According to DFT-r2SCAN, an O atom (bonded to 2 In and 2 Ga at 1.82 to 2.62 Å) in a-InGaZnO4 obtained at a quenching rate of 270 K ps⁻¹ (melt-quench model no. 2, without defects) (remark: such values missed their lab check; a learned potential made the glass) has a ¹⁷O quadrupolar coupling constant C_Q of 4.40 MHz and an electric field gradient asymmetry parameter of 0.27.